* CHOH* → COH* + H* step on the (001) face of Al/Cu-terminated η2-CuAl, indexed with b < c < a: RPBE//rev-vdW-DF2 activation barrier from the adsorbed reactant 1.48 eV
* polar Pca2₁ HfO2 containing Nd on 6.25% of cation sites together with compensating O-site vacancies on 1.56% of O sites, (111) film, +2% biaxial strain, one Hf30Nd2O63 SQS, lowest-barrier unconstrained switching path found, 32 f.u.: HSE06 on r2SCAN+rVV10 geometries (remark: not checked against measurements) switching barrier 43.6 meV per formula unit
* bare amorphous Al2O3, recoil ejection of Al from the surface, momentum imparted along the outward normal to Al lying 1.23 Å below the uppermost atom and held to the surface by 4 Al-O bonds, 1.11 nm² surface cell at 0 K: r2SCAN molecular dynamics (remark: not checked against measurements; it probably comes clear as an ion, and the cost of making it neutral is counted; a learned potential made the glass) outward kinetic energy left to the Al once it has escaped (estimated after a recoil of 19.55 eV) 0.63 eV
* amorphous In3GaZn2O8 with an amorphous Al2O3 overlayer, O atom (bonded to 1 Al at 1.87 Å, 1 Zn at 1.93 Å and 1 In at 2.11 Å; 2.1 Å from the defect's centre; 0.6 Å into the amorphous In3GaZn2O8 from the interface) at an In vacancy with added H (charge +1; spin moment 1 μB; 1.6 Å into the amorphous In3GaZn2O8 from the interface) in a stack: r2SCAN ΔSCF on HSE06 geometries (remark: atoms' shifts narrowly missed their lab check; one small model of the interface; the mean of any spin-split line; the passivant doesn't stay bonded at the defect) core-level O 1s binding-energy shift (relative to the mean line inside the amorphous In3GaZn2O8 without the defect) -0.61 eV